Simulation summary

gaseous SnMe(OMe)3, name: trimethoxo(methyl)tin by ωB97X-D3(BJ) -> Hirshfeld charge on Sn 0.74 e, methyl ligand Hirshfeld charge q(Me) -0.01 e, Hirshfeld fragment charge of each methoxido ligand -0.24 e
amorphous InGaZnO4 with 6.9 OH per 100 Å² of surface, reaction [C4H9S]* + HfCl4 → Cl* + [C4H9S]HfCl3 at a full inhibitor layer of butanethiol (bound by BuSH + OH* → C4H9S* + H2O; 5.2 per nm²), 1.16 nm² supercell by rev-vdW-DF2//r²SCAN+rVV10 (remark: not checked against measurements; one patch of a glass that a learned potential made; the separated products may be too high; the slab has a lower form) -> overall energy change of reaction from isolated reactants to isolated products 0.37 eV
Σ51 (551)[1-10] symmetric tilt grain boundary in bcc Mo by r2SCAN meta-GGA (remark: this method missed its lab check) -> GB energy 1.795 J m-2, Vxs/A 0.21 Å
wurtzite Zn0.67Mg0.33O with Na on 4.17% of the cation sites and compensating vacancies on 2.08% of the O sites, stress-free, one quasi-random Zn30Mg16Na2O47 cell by r2SCAN meta-GGA (remark: not checked against measurements) -> vL along c at constant D 6.62 km/s
in-layer O interstitial in free-standing BiOCl monolayer by HSE06 hybrid DFT (remark: the same atoms are lower as another defect; one charge is never the lowest in HSE06 (negative U); such values missed their lab check) -> trap level Et − Ev (2+/+) 0.70 eV, trap depth Ec − Et (2+/+) 3.07 eV, position of the +2/+1 defect transition level relative to E_vac -7.48 eV, trap level Et − Ev (+/0) 0.68 eV, trap depth Ec − Et (+/0) 3.09 eV, position of the +1/0 defect transition level relative to E_vac -7.50 eV
amorphous In-Ga-O with In:Ga = 1:5, O atom (neighbours Ga at 1.84 Å (which has 4 O), Ga at 1.88 Å (3 O), In at 2.14 Å (5 O); 2.81 Å from the defect) at interstitial H (charge -1; as H on metal; nearest metals Ga at 1.5 Å, Ga at 2.8 Å, Ga at 3.1 Å, Ga at 3.3 Å and In at 3.4 Å) by HSE06 on r²SCAN geometries (remark: such values missed their lab check; a learned potential made the glass; usually not the lowest form at this charge) -> C_Q(¹⁷O) 5.44 MHz, quadrupole asymmetry parameter η 0.41
nonpolar orthorhombic Pbcn Hf0.5Zr0.5O2 co-doped with 6.25% V on the cation sublattice and 3.12% N on the anion sublattice, fully relaxed, single Hf15Zr15V2O62N2 SQS by r²SCAN+rVV10 -> effective number of nearest neighbors of V 4.2, mean V bond length 1.832 Å, effective number of nearest neighbors of Hf 5.8, mean Hf bond length 2.078 Å, effective number of nearest neighbors of Zr 5.7, mean Zr bond length 2.095 Å
polar orthorhombic (Pca21) HfO2 with Sc on 6.25% of the cation sites and compensating vacancies on 1.56% of the O sites, stress-free, one quasi-random Hf30Sc2O63 cell, uniform polarization reversal with the polar and spacer layers swapping roles by r²SCAN+rVV10 -> average anion displacement relative to the cations 0.547 Å, path-averaged effective charge of an anion -1.95 e